Simulation summary

r2SCAN+rVV10 predicts that Ba₃SnO(100) grown on MnPt(001) has an interfacial work of separation of 2.41 J/m^2, a d_min (film–substrate) of 2.79 Å and a contact potential difference Φ(Ba₃SnO) − Φ(MnPt) of -2.28 eV.

r2SCAN+rVV10 predicts that Zr(0001) grown on PtGe(001), fit 3 has an interfacial work of separation of 3.61 J/m^2, a d_min (film–substrate) of 2.62 Å and a contact potential difference Φ(Zr) − Φ(PtGe) of -0.407 eV.

r2SCAN+rVV10 gives hexagonal CuAlO₂(101̄0) grown on SiGe(110) an interfacial work of separation of 1.05 J/m^2, a d_min (film–substrate) of 1.76 Å and an interface dipole Δ of -0.641 eV.

r2SCAN+rVV10 gives ZrO₂(110) (polar orthorhombic hafnia type) covered by Ir(001) (remark: this method failed a lab check: a work of adhesion's change between two substrates) an interfacial work of separation of 1.84 J/m^2, an adhesion energy Wad (capped at twice the metal's surface energy) of 1.84 J/m^2 and an equilibrium contact angle of 119 degrees.

r2SCAN+rVV10 gives K₂S(111) grown on ZnCN₂(100) an interfacial work of separation of 0.993 J/m^2, a d_min (film–substrate) of 2.19 Å and an interface dipole Δ of -1.35 eV.

r2SCAN+rVV10 gives Al(100) grown on MgO(100), fit 2 (remark: this method failed a lab check: work of separation) an interfacial work of separation of 0.620 J/m^2.

r2SCAN+rVV10 predicts that Pbcn BiVO4(010) on Cmc21 Zn2PN3(100) has an interfacial work of separation of 1.10 J/m^2, a d_min (film–substrate) of 2.03 Å and an interface dipole Δ of -0.0120 eV.

r2SCAN+rVV10 gives Mg₂SiO₄(101) grown on AlInN₂(100) [wurtzite (11-20)] an interfacial work of separation of 1.84 J/m^2, a d_min (film–substrate) of 1.82 Å and an interface dipole Δ of -2.16 eV.

r2SCAN+rVV10 predicts that Xe(111) grown on CaMg₂As₂(0001) has an interfacial work of separation of 0.172 J/m^2, a d_min (film–substrate) of 3.37 Å and an interface dipole Δ of -0.867 eV.

r2SCAN+rVV10 gives CrO₂(110) grown on Cu(111), fit 3 an interfacial work of separation of 2.28 J/m^2, a d_min (film–substrate) of 1.91 Å and a contact potential difference Φ(CrO₂) − Φ(Cu) of 1.09 eV.

r2SCAN+rVV10 predicts that P4132 Nb3Al2C(110) on Pm-3m BaSnO3(110) (remark: this method failed a lab check: work of separation) has an interfacial work of separation of 3.20 J/m^2.

r2SCAN+rVV10 gives Ag(110) grown on CaO(100), fit 2 (remark: this method failed a lab check: work of separation) an interfacial work of separation of 0.681 J/m^2.